Simulation summary

r2SCAN+rVV10 with HSE06 band edges predicts that a Hf2Ge(101)/4H SiC(11-20) stack (remark: this method failed a lab check: a barrier's change between two metals on one substrate) has an n-type Schottky barrier of 1.47 eV and a p-type Schottky barrier of 1.67 eV.
r2SCAN+rVV10 with HSE06 band edges predicts that Fm-3m Al(100) on P-62m NaO(10-10) (remark: this method failed a lab check: a barrier's change between two metals on one substrate) has an n-type Schottky barrier of 1.32 eV and a p-type Schottky barrier of 2.65 eV.